Computed values

According to DFT-r2SCAN, a neutral O vacancy (next to 2 Mo and 1 Nb) in NbMoO4 (I-4m2) (30-atom cell) has a density of states within about 0.4 eV of the Fermi level of 0.282 states/eV per atom.